formula, space group, system, theory, remark, result
CdZnS2, No. 156, +0.5% biaxial strain in the (0001) plane, PET-OMat-S (machine-learned potential), -, energy difference ΔE with respect to the unstrained lattice 0.383 meV/atom; avg. in-plane stress (+ = tension) 0.526 GPa
HfTa2Nb2N5, No. 107, "+1.6% biaxial strain in the (001) plane, other dimensions held", MACE-MPA-0 (machine-learned potential), -, energy difference ΔE with respect to the unstrained lattice 13.82 meV/atom; avg. in-plane stress (+ = tension) 11.79 GPa
SnPtTe4, P2/m, -3% biaxial strain in the (010) plane, DFT-LDA, -, energy difference ΔE with respect to the unstrained lattice 19.08 meV/atom; avg. in-plane stress (+ = tension) -4.096 GPa
MgCuSe2, P3m1, +1.5% shear strain between [11-20] and [0001], PW91, doubtful: it includes the strain energy of another functional's geometry, energy difference ΔE with respect to the unstrained lattice 0.125 meV/atom
Ga2CS, No. 160, +1% uniaxial strain along [0001], DFT (PBEsol), -, "energy difference ΔE with respect to the unstrained lattice 0.573 meV/atom; σ (uniaxial, tension positive) 1.352 GPa"
IrRhAl2, No. 123, +1% biaxial strain in the (001) plane, PET-OMat-S (machine-learned potential), -, energy difference ΔE with respect to the unstrained lattice 2.716 meV/atom; avg. in-plane stress (+ = tension) 3.253 GPa
MnCoNiAl, No. 99, +0.75% shear strain between [110] and [001], SevenNet-l3i5 (machine-learned potential), -, energy difference ΔE with respect to the unstrained lattice 0.185 meV/atom; shear stress σ_s 0.664 GPa
rocksalt sodium fluoride, No. 225, +2% uniaxial strain along [110], MACE-MPA-0 (machine-learned potential), -, "energy difference ΔE with respect to the unstrained lattice 1.107 meV/atom; σ (uniaxial, tension positive) 1.332 GPa"
La2Ni2I, No. 187, -1.5% biaxial strain in the (11-20) plane, MACE-MPA-0 (machine-learned potential), -, energy difference ΔE with respect to the unstrained lattice 1.874 meV/atom; avg. in-plane stress (+ = tension) -0.754 GPa
Co4HfZrSi4, No. 65, +5.4% shear strain between [010] and [100], PET-OMat-S (machine-learned potential), -, energy difference ΔE with respect to the unstrained lattice 12.81 meV/atom; shear stress σ_s 5.654 GPa
potassium hexafluorohafnate, No. 15, -1% biaxial strain in the (001) plane, PET-OMAD-S (machine-learned potential), -, energy difference ΔE with respect to the unstrained lattice 0.711 meV/atom; avg. in-plane stress (+ = tension) -0.822 GPa
Ti2NbVSi4, No. 47, "+3% biaxial strain in the (001) plane, other dimensions held", PET-MAD-S 1.6 (machine-learned potential), -, energy difference ΔE with respect to the unstrained lattice 21.56 meV/atom; avg. in-plane stress (+ = tension) 7.526 GPa
antiperovskite Ca3SnO, -, +4.5% shear strain between [001] and [110], DFT-LDA, -, energy difference ΔE with respect to the unstrained lattice 7.601 meV/atom; shear stress σ_s 2.603 GPa
PAsO4, No. 62, "-3% biaxial strain in the (100) plane, other dimensions held", rev-vdW-DF2, -, energy difference ΔE with respect to the unstrained lattice 13.92 meV/atom; avg. in-plane stress (+ = tension) -5.877 GPa
SrBaTi2O6, P4/mmm, +2% biaxial strain in the (001) plane, r2SCAN+D3(BJ), -, energy difference ΔE with respect to the unstrained lattice 10.97 meV/atom; avg. in-plane stress (+ = tension) 6.913 GPa
Ti2SiN, No. 166, +2.25% biaxial strain in the (11-20) plane, PET-OMat-S (machine-learned potential), -, energy difference ΔE with respect to the unstrained lattice 9.741 meV/atom; avg. in-plane stress (+ = tension) 5.533 GPa
PdNi3Si4, No. 6, "+1% uniaxial strain along [100], other dimensions held", GFN1-xTB (tight binding), doubtful: it relaxed to a cell whose proportions differ from the given one's by over 8%, "energy difference ΔE with respect to the unstrained lattice 0.725 meV/atom; σ (uniaxial, tension positive) 1.636 GPa"
zinc silicon nitride, No. 156, +0.75% biaxial strain in the (0001) plane, vdW-DF-cx, -, energy difference ΔE with respect to the unstrained lattice 1.361 meV/atom; avg. in-plane stress (+ = tension) 2.622 GPa
SnGeTe2, No. 166, +1% biaxial strain in the (11-20) plane, DFT (PBEsol), -, energy difference ΔE with respect to the unstrained lattice 1.929 meV/atom; avg. in-plane stress (+ = tension) 1.068 GPa
Sr2ZrTiO6, No. 87, -3% biaxial strain in the (110) plane, rigid-ion Morse (force field), -, energy difference ΔE with respect to the unstrained lattice 25.75 meV/atom; avg. in-plane stress (+ = tension) -11.14 GPa
GeZrO4, No. 65, +2% uniaxial strain along [010], rigid-ion Morse (force field), -, "energy difference ΔE with respect to the unstrained lattice 7.426 meV/atom; σ (uniaxial, tension positive) 10.48 GPa"
Sc4InN5, No. 166, "+1.6% biaxial strain in the (0001) plane, other dimensions held", MACE-MPA-0 (machine-learned potential), -, energy difference ΔE with respect to the unstrained lattice 8.962 meV/atom; avg. in-plane stress (+ = tension) 7.380 GPa
GaAl4As5, No. 8, -3% uniaxial strain along [001], GFN1-xTB (tight binding), -, "energy difference ΔE with respect to the unstrained lattice 6.002 meV/atom; σ (uniaxial, tension positive) -2.857 GPa"
GaAlSeS, P3m1, +2.4% biaxial strain in the (0001) plane, PBE+D3(BJ), -, energy difference ΔE with respect to the unstrained lattice 9.297 meV/atom; avg. in-plane stress (+ = tension) 2.680 GPa